Cs₂GeBr₆ (Fm3̄m), (110) face, slab thickness = 3.8 Å
functional: HSE03
calculated band gap: 2.51 eV

CoFe (P6̄m2), neutral vacant Fe site, Co-rich case, periodic cell with 36 atoms
functional: r2SCAN+rVV10
remark: doubtful: it includes the strain energy of another functional's geometry
formation energy: 1.54 eV

CaMg6Cu6 (P6/mmm), neutral Mg vacancy (12-fold site), 39-atom cell, from the pure elements
functional: r²SCAN
remark: doubtful
formation energy: 0.10 eV

HgZn₃SSe₃ (Cm)
functional: PET-MAD-S 1.6 (machine-learned potential)
remark: without LO-TO splitting
highest zone-center phonon: 289 cm-1

Cu2HgSnS4 (I-42m), Te substituting for Sn, 1 in 5
functional: r²SCAN
lattice constant a: 5.573 Å
lattice constant c: 11.07 Å
mean distance from the doped site to its 4 nearest neighbours: 2.618 Å
change in volume per atom: 0.767 %

hexagonal La2O3 (P-3m1), Br substituting for O (4-fold site), 1 in 27
functional: LC-ωPBE
calculated widest gap near the Fermi level: 5.589 eV
largest spin moment on one atom: 0.049 μB
experimental value: undoped La2O3 (P-3m1): band gap = 6.0 eV (approximate)

Ti₄CrN₅ (I4/mmm)
functional: r²SCAN
remark: not the ground state
lattice constant a: 2.985 Å
lattice constant c: 21.05 Å
density: 5.554 g/cm³
mean distance to the nearest neighbour: 2.085 Å
shortest distance between two atoms: 2.066 Å

PtAgBi₂O₆ (R3)
functional: PBEsol
lattice constant a: 5.759 Å
lattice constant c: 15.07 Å

MgSc3N (Pm-3m), neutral N vacancy, 35-atom cell, from the pure elements
functional: HSE06
remark: doubtful: it includes the strain energy of another functional's geometry
formation energy: 4.45 eV

Cu₂InAlSe₄ (I4̄2m)
functional: r²SCAN
lattice constant a: 5.695 Å
lattice constant c: 11.34 Å

Pb₅SSe₃Te (I4mm), neutral vacant Pb site (next to 5 Se and 1 Te), pure-element reservoirs, 30-atom supercell
functional: HSE06
remark: doubtful: it includes the strain energy of another functional's geometry
formation energy: 2.83 eV

MgCdZn₆O₈ (Pm), substitutional P on the O site (site 5 of 8), 1/16 substitution
functional: r²SCAN
substitution energy: 4.82 eV

MgScGa (Pnma), (001) face, slab thickness = 12.5 Å
functional: r²SCAN
mean distance to the nearest neighbour: 2.764 Å
distance between the film's outermost nuclei: 11.60 Å
shortest distance between two atoms: 2.671 Å

Ba₄SbSe₂Br (I4/mmm)
functional: r²SCAN
calculated widest gap near the Fermi level: 0.707 eV
calculated gap between filled and empty levels: 0.707 eV

Ti4AuC2As (P-6m2), neutral As-on-Au antisite, 32-atom cell
functional: OFR2
density of states within about 0.4 eV of the Fermi level: 0.629 states/eV per atom

Al₄Te₃SSe₂ (Cm)
functional: DD-RSH-CAM
calculated band gap: 2.51 eV